Calculated properties

zeta-niobium(V) oxide, barium replacing niobium, in the growth that favours it most, with chemical potentials relative to the elements of -6.75 eV for Ba and -7.36 eV for Nb by r2SCAN with HSE06 band edges (remark: not converged with the cell's size; not checked against measurements) -> formation energy with Fermi level at valence band top (charge +3) 1.85 eV, formation energy with Fermi level at valence band top (charge +2) 3.67 eV, formation energy with Fermi level at valence band top (charge +1) 4.48 eV, formation energy with Fermi level at valence band top (charge 0) 5.88 eV, formation energy with Fermi level at valence band top (charge -1) 7.68 eV, formation energy with Fermi level at valence band top (charge -2) 10.33 eV
gaseous B(SMe)3, name: tris(methanethiolato)borane by binary-encounter-Bethe (BEB) theory on G0W0 levels//ωB97X-D3(BJ) (remark: this method missed its lab check) -> peak total electron-impact ionization cross section 23.7 Å²
diffusion of the pair of substitutional Sb and a vacancy on Si sites along the (211) twin boundary in C11b WSi2 by DFT-PBEsol (remark: not checked against measurements) -> segregation energy from the same defect in bulk WSi2 (negative if bound) -1.55 eV
monoclinic zirconium dioxide (P2₁/c, No. 14), silver replacing zirconium, charge 0, spin 1/2, about C1 symmetry by PBEsol on HSE06 geometries (remark: a lower, rearranged state exists) -> net spin on all the Ag atoms 0.01 electrons, net spin on all the O atoms 1.02 electrons, net spin on all the Zr atoms -0.03 electrons
HfZrO4 (Pc), Al on Zr's site next to W on Hf's site, polar orthorhombic phase, Hf and Zr in alternate (001) planes, charge -3, spin 1, about C1 symmetry, nucleus: O with 1 Hf at 2.10 Å, 1 W at 2.11 Å and 2 Zr at 2.14 to 2.20 Å, 2.11 Å from the atom with the most spin by PBEsol on HSE06 geometries -> isotropic ¹⁷O hyperfine coupling a 0.46 MHz, axial ¹⁷O hyperfine coupling b (A∥ = a + 2b) 2.32 MHz, quadrupole coupling eQVzz/h of ¹⁷O -1.59 MHz, net spin on the atom (in its Voronoi cell) 0.072 electrons
gaseous GeCl2(py), name: dichloro(pyridine)germanium by binary-encounter-Bethe (BEB) theory on G0W0 levels//ωB97X-D3(BJ) (remark: not checked against measurements) -> total electron-impact ionization cross section at 10 eV 0.246 Å², total electron-impact ionization cross section at 12 eV 1.53 Å², total electron-impact ionization cross section at 15 eV 4.74 Å², total electron-impact ionization cross section at 20 eV 10.1 Å², total electron-impact ionization cross section at 30 eV 17.5 Å², total electron-impact ionization cross section at 50 eV 23.2 Å²
Ru(0001), with a quarter layer of O in hcp hollows (2×2), C atom (bonded to H and 2 C; one of 5 alike) of intact adsorbed (benzene)(1,3-cyclohexadiene)ruthenium, coverage 0.99 per nm² by RPBE ΔSCF on r2SCAN+rVV10 geometries (remark: not checked against measurements; partly dissociated, with a bond stretched by over 18%; at best metastable, as a reacted form is lower) -> core-level C 1s binding-energy shift (relative to C bonded to H, 2 C and Ru in gaseous Ru(C6H6)(chd), a mean over 6 such atoms, after adding the adsorbate-free surface's work function) -1.22 eV
the reaction AlH2(Me-amd)* → AlH2* + Me-amd* on Al-terminated Ni2Al3(10-11), Me-amd: N,N'-dimethylacetamidinate by r2SCAN+rVV10//rev-vdW-DF2 (remark: this method puts whole depositions too far uphill) -> reaction energy (each species adsorbed separately) 0.11 eV
(101)-oriented alpha-cristobalite SiO₂ with 4.9 Q3 Si-OH surface sites per nm², band of the O-H stretch of weakly hydrogen-bonded OH bonded to Si (the lower in wavenumber of 2 such; 2 modes per cell) at the reacting site before the step O-H* + Mo(NtBu)2(NMe2)2 → O-Mo(NtBu)2(NMe2)* + HNMe2, 1.6 nm² cell by rev-vdW-DF2 -> mean length of the stretching bonds 0.981 Å
GaN(101̄0) with one NH₂ on each top Ga and one H on each top N, with adsorbed OH, coverage 1.01 per nm², reacted: its O on 1 Ga, H2N came loose from the slab, and in the surface 1 Ga-N bond opened by rev-vdW-DF2//r2SCAN+rVV10 (remark: not checked against measurements; other products may be lower) -> reactive adsorption energy from the gas (negative if exothermic) -1.39 eV
non-crystalline In–Ga–Zn oxide with [In]:[Ga]:[Zn] = 5:1:6, Zn atom (neighbours O at 1.96, 2.03 and 2.03 Å; H at 1.68 Å; nearest metal Zn at 2.87 Å; 1.68 Å from the defect) at two interstitial H from a split H2 (charge 0; as one H on metal and a hydroxyl; the metals nearest to either H are Zn at 1.7 Å, Zn at 1.8 Å, In at 2.7 Å, Zn at 2.7 Å and Zn at 2.7 Å) by DFT (r2SCAN) (remark: not checked against measurements; a learned potential made the glass; with the core hole its sign may differ) -> initial-state Zn 1s binding-energy shift (relative to its element's mean in the defect-free film) 0.40 eV, initial-state Zn 1s binding-energy shift (relative to the same atom without the defect) 0.16 eV
substrate-free film of 2 cation layers cut parallel to (0001) from a wurtzite-type AlN crystal (P63mc), 2×2 cell, with 3 × (OH⁻ added on the positive face and H⁺ added on the negative face) per 33 Å² cell by r2SCAN+rVV10 (remark: not checked against measurements; it may have no barrier to the lower form; only metastable) -> polar displacement in the film's middle as a share of the bulk's (along the bulk's direction) 103 %, polar displacement of the cations relative to the anions in the film's middle (in-plane magnitude) 0.017 Å, polar displacement of the cations relative to the anions in the film's middle (toward the positive face) 0.604 Å